Simulation summary

compound & symmetry & functional & shear elastic modulus [GPa] & tensile modulus [GPa] & measured \\
\hline
MgS & F-43m & DFT (r2SCAN) & 21 & 57 & - \\
Ni4DySi & Cmmm & DFT (r2SCAN) & 80 & 207 & - \\
W$_{2}$Ni$_{3}$P & No. 194 & DFT (r2SCAN) & 150 & 385 & - \\
YPaC$_{2}$ & No. 141 & DFT (r2SCAN) & 89 & 224 & - \\
Hf2OsZn & P4/mmm & DFT (r2SCAN) & 93 & 237 & - \\
ScHfIrZn & No. 216 & DFT (r2SCAN) & 62 & 163 & - \\
weberite-type Y$_{3}$TaO$_{7}$ & No. 20 & DFT (r2SCAN) & 87 & 218 & - \\
HfTa$_{3}$Ni$_{3}$Al$_{5}$ & No. 8 & DFT (r2SCAN) & 117 & 288 & - \\
Ti$_{2}$AlN & No. 166 & DFT (r2SCAN) & 109 & 268 & Ti2AlN (211 MAX phase, P63/mmc): shear modulus = 120 GPa; Ti2AlN (MAX phase, hexagonal, P63/mmc): Young's modulus = 286 GPa \\
zinc-blende GaP & F-43m & DFT (r2SCAN) & 58 & 142 & shear modulus = 58 GPa (zincblende, isotropic polycrystal average), Young's modulus = 139 GPa (polycrystal, 298 K) \\
Li$_{3}$Ga$_{2}$BTe$_{2}$S$_{4}$ & No. 122 & DFT (r2SCAN) & 24 & 60 & - \\
Ta$_{3}$WC$_{3}$ & No. 160 & DFT (r2SCAN) & 184 & 461 & - \\
Fe$_{6}$P$_{2}$H & No. 225 & DFT (r2SCAN) & 62 & 165 & - \\
Sc$_{6}$Ni$_{3}$Bi$_{4}$ & No. 115 & r²SCAN+rVV10 & 52 & 130 & - \\
kesterite-type CZTS & - & DFT (r2SCAN) & 32 & 85 & - \\
Zr$_{9}$Te$_{8}$ & No. 44 & DFT (r2SCAN) & 56 & 142 & - \\
TiRu$_{6}$Si$_{5}$ & No. 65 & DFT (r2SCAN) & 118 & 310 & - \\
tantalum monoboride & No. 225 & DFT (r2SCAN) & 169 & 417 & - \\
DyScRu$_{4}$Si$_{2}$C$_{2}$ & No. 38 & DFT (r2SCAN) & 77 & 206 & - \\
Y$_{3}$MgOs$_{2}$Ir$_{2}$ & No. 123 & DFT (r2SCAN) & 52 & 138 & - \\
Zr$_{18}$Mo$_{8}$B$_{3}$ & No. 12 & DFT (r2SCAN) & 47 & 126 & - \\
D022 tantalum trialuminide & - & DFT (r2SCAN) & 115 & 272 & - \\
Sc2NbMoC3H & R3m & DFT (r2SCAN) & 135 & 331 & - \\
Zr$_{9}$O$_{10}$ & No. 38 & DFT (r2SCAN) & 127 & 318 & - \\